Calculations on PrPt$_5$ (space group P6/mmm) with r2SCAN yield an average atomic basin volume of praseodymium from Bader analysis of 19.0 Å3 and an average atomic basin volume of platinum from Bader analysis of 18.4 Å3. With r2SCAN+rVV10, we obtain for La3P2Se (space group P-3m1) an average atomic basin volume of lanthanum from Bader analysis of 22.7 Å3, an average atomic basin volume of phosphorus from Bader analysis of 32.4 Å3 and an average atomic basin volume of selenium from Bader analysis of 34.1 Å3.